* MnPdAsO6 in C2/c: r2SCAN+U mean local plus induced spin moment per Mn atom 4 μB
* K3Co2F7 in C2: r2SCAN+U mean local plus induced spin moment per Co atom 3 μB
* PdV2S4 in P-1: r2SCAN mean local plus induced spin moment per V atom 1.9 μB
* TiNb2In2 in R-3m: r2SCAN mean local plus induced spin moment per Ti atom 0.52 μB
* ReSe2Cl12 in Fdd2: r2SCAN+rVV10 mean local plus induced spin moment per Re atom 3 μB
* MnGa2Se4 in I-4: r2SCAN mean local plus induced spin moment per Mn atom 5 μB
* MnOs2O8 in P-1: r2SCAN mean local plus induced spin moment per Mn atom 3.73 μB
* NiSe4 in P2_1/c: r2SCAN mean local plus induced spin moment per Ni atom 0.45 μB
* CaIn2CrF6 in Pmmn: r2SCAN+U mean local plus induced spin moment per Cr atom 4 μB
* YCoZn in Pnma: r2SCAN mean local plus induced spin moment per Co atom 0.90 μB
* BaV2As2 in I4/mmm: r2SCAN mean local plus induced spin moment per V atom 1.72 μB
* LiCrSnCl6 in P-31c: r2SCAN+U mean local plus induced spin moment per Cr atom 3 μB